First-principles data

crystal; symmetry; system; method; remark; result
Ga-Zn-O in the amorphous phase (Ga:Zn at. ratio 2:1); -; "Ga atom (with a share of the trapped electrons; neighbours O at 1.89, 1.90 and 2.06 Å; nearest metal Ga at 2.43 Å; 1.8 Å from the defect) at an O vacancy (charge 0; the missing O was bonded to 3 Ga; nearest metals Ga at 1.3 Å, Ga at 1.8 Å, Ga at 2.9 Å, Zn at 3.4 Å and Ga at 3.5 Å)"; r2SCAN meta-GGA; "not checked against measurements; a learned potential made the glass; includes a lasting rearrangement of the glass; with the core hole its sign may differ"; "initial-state ΔBE(Ga 1s) vs. the Ga mean in the defect-free film -0.03 eV; Ga 1s binding energy shift without final-state effects, relative to the same atom in the absence of the defect -0.08 eV"
α-cristobalite SiO2(101) slab with single (Q3) silanols at a coverage of 4.9 nm⁻²; -; "surface O atom (bonded to H and Si, and to V of the adsorbate; donating an H bond to O; 0.1 Å below the adsorbate-free surface's top heavy atom) beside the adsorbed product of the step O-H* + VCl4 → O-VCl3* + HCl, adsorbed at a surface density of 0.61 × 10¹⁴ per cm²"; r²SCAN+rVV10; the product may have lower forms; "length of the O–H bond 0.97 Å; length of the O–Si bond 1.66 Å; surface–adsorbate O–V bond length 2.26 Å; H···acceptor distance of the hydrogen bond donated to O 2.24 Å"
rutile tin(IV) oxide; -; defect pair of substitutional aluminum on the tin site and substitutional gallium on the tin site, minimum-energy configuration at every charge state; r2SCAN meta-GGA; "the pair may not be bound; not checked against measurements"; "lowest principal value of the elastic dipole tensor for q = -2, EF = E_VBM (positive = expansive) -20.8 eV; middle eigenvalue of the elastic dipole tensor, charge state -2, EF at the valence band maximum (positive for lattice expansion) -12.8 eV; elastic dipole tensor, max. principal value (q = -2, EF at VBM, > 0 for expansion) -12.2 eV"
diamond(100)-(2×1), with one H on each dimer atom, after replacing 11.9 H per nm² by Cl; -; removal of one surface atom as CCl(g), 1.01 nm² surface cell; r²SCAN+rVV10; "not checked against measurements; an upper bound"; lowest removal energy found among the sites, with any ligands supplied by the surface 7.00 eV
SrZrO3 (perovskite, 8 f.u. cell, 1 Ge in place of Zr); -; P-1, stress-free; r²SCAN+rVV10; not checked against measurements; "VBM O fraction 0.97; proportion of the conduction band edge derived from zirconium states 0.81; proportion of the conduction band edge derived from strontium states 0.10; proportion of the conduction band edge derived from oxygen states 0.08"
Co(CO)3(NO) on the N(CH3)2-modified CoSi2(111) slab (silicon termination, initial N(CH3)2 surface density 2.7 per nm²); -; surface cell area 1.12 nm²; rev-vdW-DF2; this method missed its lab check on clean surfaces; "adsorption energy E_ads (negative = bound) -0.59 eV; shift in adsorption energy vs. the clean surface (positive if weaker) -0.20 eV"
fluorinated bixbyite In2O3(111), F areal density 3.4 × 10¹⁴ cm⁻²; -; ligand transfer F* + Zn(CH3)2 → CH3* + ZnF(CH3), which hands CH3 to a top In atom (originally bonded to 3 O and 3 F), 1.78 nm² surface cell; r²SCAN+rVV10; -; "Bader charge of the reacting In at the TS 1.82 e; Bader charge of the reacting F at the TS -0.81 e; Bader charge of the reacting Zn at the TS 1.00 e; Bader charge of the reacting C at the TS -0.48 e"
reactant complex of the gas-phase oxidative addition Rh(Me-amd)(CO)2 + N2H4 → Rh(Me-amd)(NH2)2(CO)2; -; "singlet; Me-amd: N,N'-dimethylacetamidinate"; PW6B95-D3(BJ)//ωB97X-D3(BJ); not checked against measurements; enthalpy change from the free reactants at 298 K -15.5 kJ mol⁻¹
Sn on the Si site at the (011) twin boundary in MnP-type NiSi; -; 3.01 solute atoms/nm²; LAK + Landauer transport; "the same calculation in r2SCAN missed its lab check on pure metals' clean boundaries; may not be converged"; "added area-specific resistance vs. the undoped boundary 0.23 fΩ m²; specific resistance (resistance × area) 2.12 fΩ m²; average electron reflection coefficient 54.2 %; Landauer conductance per unit cross-sectional area 0.2561 ×10¹⁵ S/m²"
diamond-cubic Ge; Fd-3m; Bi on Ge's site next to P on Ge's site, net spin 0 μB at charge +2 and 1 μB at charge +1; HISS; "one charge is never the lowest (negative U); the pair isn't bound at some charges; this method missed its lab check"; "trap level Et − Ev (+2/+1) 0.49 eV; trap depth Ec − Et (+2/+1) 0.57 eV"
amorphous In-Zn oxide (In:Zn = 5:1); -; "O atom (bonded to 3 In; to 4 In without the defect; 2.33 Å from the defect) at an O vacancy (charge +2; the missing O was bonded to 4 In; nearest metals In at 2.2 Å, In at 2.2 Å, In at 2.4 Å, In at 2.4 Å and In at 3.0 Å)"; r2SCAN meta-GGA; "such values missed their lab check; a learned potential made the glass"; "¹⁷O C_Q 2.88 MHz; EFG tensor asymmetry 0.45"
a-InGaZnO (In:Ga:Zn = 2:1:3); -; O atom (bonded to 2 In and 1 Zn at 1.89 to 2.08 Å), quenched sample no. 6, free of defects; r2SCAN meta-GGA; "such values missed their lab check; a learned potential made the glass"; "¹⁷O C_Q 4.78 MHz; EFG tensor asymmetry 0.57"